Simulation summary

- Ba2AuAs in P21/m, No. 11: r²SCAN ΔEf -1.12 eV/atom
- Nb5Al4C5N4 in R3m, No. 160: r²SCAN ΔEf -0.98 eV/atom
- CsAgSe in I4/mmm, No. 139: HSE06 ΔEf -0.80 eV/atom
- UNBr in P63/mmc: r²SCAN+rVV10 ΔEf -1.50 eV/atom
- ussingite (Na2AlSi3O8(OH)): r²SCAN ΔEf -2.75 eV/atom
- CmHfTa3C5 in P63mc, No. 186: r²SCAN ΔEf -0.71 eV/atom
- Co3Fe9O16 in P-4m2, No. 115: r²SCAN+U ΔEf -1.60 eV/atom
- Pb2CdUO6 in P21/c: r²SCAN ΔEf -2.09 eV/atom